DFT results

DFT (PBEsol) run on Np₂Ni₂In (P4/mbm, No. 127) (remark: not the ground state) finished: cell volume per atom = 18.4 Å^3/atom
r2SCAN meta-GGA run on K₂HfTaO₆ (Fm3̄m, No. 225), substitutional strontium impurity at the potassium site (SrK), 1 out of 8 finished: a-axis lattice constant = 8.134 Å, average of the 12 shortest interatomic distances from the doping site = 2.808 Å, change in cell volume per atom = -0.264 %
r2SCAN meta-GGA run on NaCuHf2Se5 (P21/m) finished: a-axis lattice constant = 3.800 Å, b-axis lattice constant = 16.30 Å, unit-cell parameter c = 7.149 Å
HSE06 hybrid DFT run on (010)-oriented Cs₂AgNbS₄ surface (Fddd, No. 70), film thickness 7.0 Å finished: calculated min. direct gap = 3.247 eV